First-principles data

crystal  space group  method  long-wavelength limit of the optical refractive index n_∞  optical dielectric constant  index of refraction at 589 nm  long-wavelength birefringence  birefringence at 589 nm  photon energy at which the direct absorption coefficient reaches 1 μm⁻¹ [eV]
monoclinic NaMnCl4  C2/c, No. 15  r2SCAN+U+rVV10 shifted to the HSE06 gap  1.90  3.60  2.03  0.144  0.186  2.59